Computed values

TiAgIr$_2$ in P4/mmm by PBEsol → ab-plane ρ × λ 8.946 10⁻¹⁶ Ω m², ρλ along the c-axis 13.26 10⁻¹⁶ Ω m²